crystal	system	theory	remark	shortest bond length Ti-N [Å]	longest bond length Ti-N [Å]	bond length Ti-C (to the adsorbate) [Å]
TiN(100) (clean surface)	surface Ti atom (bonded to 5 N, and to C of the adsorbate; 0.1 Å below the adsorbate-free surface's top heavy atom; one of 2 alike) beside intact adsorbed CoCp(CO)2, coverage 0.86 per nm²	r²SCAN+rVV10	partly dissociated, with a bond stretched by over 18%	2.05	2.16	2.51